| crystal | symmetry | case | method | remark | result |
|---|---|---|---|---|---|
| MgSnPAs | Cc | - | GW (G0W0@PBEsol) | - | calculated band gap Eg 1.56 eV |
| SrSbO2Cl | Cmcm | neutral Sb_Sr, 30-atom host supercell | LDA | - | net μ_spin per cell 0.999 μ_B; max. atomic spin moment ms 0.132 μ_B |
| WTa6 | C2/m | - | PET-MAD-S 1.6 (machine-learned potential) | - | Debye temperature from elastic constants 205.2 K |
| NbWMo2Si8 | I4/mmm | neutral W_Mo, 24-atom host supercell | r2SCAN | - | average outward relaxation of the first-neighbor shell around the defect 0.003 Å; largest displacement of a host atom 0.004 Å |
| W3MoSe6Te2 | Imm2 | neutral Mo_Te, 24-atom host supercell | PBEsol | - | net μ_spin per cell 2 μ_B; max. atomic spin moment ms 1.853 μ_B |
| Sr3Cr2O8 | C2 | (100) slab, 8.6 Å thick | r2SCAN | - | ⟨dNN⟩ 1.872 Å; vertical distance between the film's topmost and bottommost nuclei 9.639 Å; minimum nearest-neighbour distance 1.602 Å |
| Sc3NiGa2Al3 | P31m | Hg_Ga, 1 out of 6 | r2SCAN | - | substitutional energy 0.82 eV |
| TaMoS2Te2 | Pm | neutral H_i, 24-atom host supercell | r2SCAN+rVV10 | doubtful: the average over energy may be far from the value at the Fermi level itself, and can even change the other way | density of electronic states g(E) within roughly 0.4 eV on either side of the Fermi level 0.462 states/eV per atom |
| FrScSe2 | P6_3/mmc | Ra_Fr, 1 out of 8 | HSE06 | - | calculated largest energy gap near the Fermi level 2.078 eV; calculated ε(lowest unoccupied) − ε(highest occupied) 0.000 eV |
| Nb3WV2C6 | Pm | neutral Nb vacancy (site 1 of 3), 24-atom cell | PBEsol | - | density of electronic states g(E) within roughly 0.4 eV on either side of the Fermi level 0.404 states/eV per atom |
| PtCu2Al | C2/m | neutral Cu_Al, 36-atom host supercell, chemical potentials taken from the elemental phases | PET-MAD-S 1.6 (machine-learned potential) | - | formation energy E_f 1.19 eV |
| ScPtPdIn | F-43m | (110) slab, 4.6 Å thick | PBEsol+DMFT | - | long-time d-shell moment in the paramagnet (maximum over sites) 0.000 μ_B; maximum instantaneous local moment of a d shell 0.693 μ_B; quasiparticle mass renormalisation 1.004 |
| VGe2O6 | C2/c | (001) surface, 7.8 Å film | CHGNet 0.3.0 (machine-learned potential) | - | surface formation energy 0.83 J m-2 |
| CaLa4Te5 | I4/m | neutral Te_i, 30-atom host supercell | SOGGA | - | density of electronic states g(E) within roughly 0.4 eV on either side of the Fermi level 0.546 states/eV per atom |
| BaZnAl3 | I4mm | - | mTASK | - | density of electronic states g(E) within roughly 0.4 eV on either side of the Fermi level 0.292 states/eV per atom |
| Nb5Mo4 | P-3m1 | - | PBEsol | - | bulk modulus 225 GPa |
| LaRh2P2 | P3_221 | - | r2SCAN | - | density of electronic states g(E) within roughly 0.4 eV on either side of the Fermi level 0.550 states/eV per atom |
| Ti3TaIn2 | P4/mmm | - | PET-OMat-S (machine-learned potential) | - | average volume per atom 18.8 Å³/atom |
| L12 Au3Cu | - | (311) slab, 6.0 Å thick | HSE06 | - | WF 4.81 eV |
| Tl2TiCl2Br4 | C2/m | (001) slab, 11.7 Å thick | HSE06 | - | ionization potential 7.39 eV |
| BaZnTiSe4 | P4/nbm | (100) slab, 4.1 Å thick | r2SCAN+D3(BJ) | - | surface formation energy 0.34 J m-2 |
| silicon monotelluride (SiTe) | C2 | two-dimensional (2D) nanosheet, 3L | r2SCAN+D3(BJ) | - | ionization potential 4.31 eV |
| Hf2MoGe2 | P4/mbm | - | r2SCAN | - | cell parameter a 6.770 Å; length of lattice vector c 3.774 Å; volumetric mass density 11.49 g/cm3; ⟨dNN⟩ 2.600 Å; mean bond length at the Hf site for 6-fold coordination 2.759 Å |
| BaAg4As2 | P4_2/mnm | - | PET-MAD-S 1.6 (machine-learned potential) | - | average volume per atom 21.6 Å³/atom |